DFT results

compound; symmetry; case; method; remark; top zone-centre optical mode [cm^-1]
Zr4Mo; I4/m; -; PBEsol; without LO-TO splitting; 191
Rb2AsAgCl6; No. 225; keeping the Rb2ScAgCl6 lattice; PBEsol; without LO-TO splitting; 275
Ba10CaLa; No. 139; -2% isotropic strain within the (100) plane; r²SCAN; without LO-TO splitting; 113
Pb3ZnTe4; No. 12; -; GFN1-xTB (tight binding); without LO-TO splitting; 154
SbNbO4; No. 36; -; HSE06; without LO-TO splitting; 912
Cd8S6SeTe; No. 160; uniaxially strained by +2% along [0001]; r²SCAN; without LO-TO splitting; 287
YScIn2N4; No. 10; -; r²SCAN; without LO-TO splitting; 607
ScZr4TaSi4; No. 83; -; PET-OMat-S (machine-learned potential); without LO-TO splitting; 409
fluorite-type NiSi2; -; uniaxially strained by +1% along [110]; vdW-DF2; without LO-TO splitting; 271
K2H2S; No. 139; -; PET-OMAD-S (machine-learned potential); without LO-TO splitting; 3982
hexagonal Pd2Ge; -; +3% isotropic strain within the (0001) plane; SevenNet-l3i5 (machine-learned potential); without LO-TO splitting; 203
ZnCd3Se2Te2; Amm2; -; PBEsol; without LO-TO splitting; 180